| compound | functional | remark | result |
|---|---|---|---|
| rhombohedral Bi2Se3(0001) with a hexagonal ScTe(10-10) overlayer | r²SCAN+rVV10 | this method failed a lab check: work of separation | interfacial work of separation 0.303 J/m² |
| monoclinic MoTe2(001) with a cubic TiN(100) overlayer | r²SCAN+rVV10 | - | interfacial work of separation 0.893 J/m²; minimum distance across the interface d_min 2.82 Å; CPD -1.91 eV |
| P-3m1 HfSe2(0001) on R-3m KDyS2(10-14) | r²SCAN+rVV10 with HSE06 band edges | 4f levels left out | valence band offset (HfSe2 relative to KDyS2) -0.0351 eV; conduction band offset (HfSe2 relative to KDyS2) -2.20 eV |
| Zn0.25Cd0.5Mg0.25Se/CdSSe (Se fraction 0.3125) heterostructure on a (001) CdS0.6875Se0.3125 substrate | HSE06 + spin-orbit coupling | - | conduction band offset (CdS0.6875Se0.3125 relative to Zn0.25Cd0.5Mg0.25Se) -0.342 eV; valence band offset (Zn0.25Cd0.5Mg0.25Se relative to CdS0.6875Se0.3125) 0.126 eV; calculated band gap E_g of Zn0.25Cd0.5Mg0.25Se 2.02 eV; calculated band gap E_g of CdS0.6875Se0.3125 1.80 eV |